Simulation summary

## Cd1 Ce1 Ni4 (F4̄3m), +1.5% [001] uniaxial strain
DFT-PBE results
strain energy per atom: 1.030 meV atom⁻¹
uniaxial stress σ (positive in tension): 1.545 GPa